Compound; Case; Theory; Remark; Adsorption energy relative to the isolated gas-phase atom (positive = exothermic) [eV]
niobium adatom on molybdenum (110); unreacted adsorbed state; r2SCAN+rVV10; this method missed its lab check; 6.01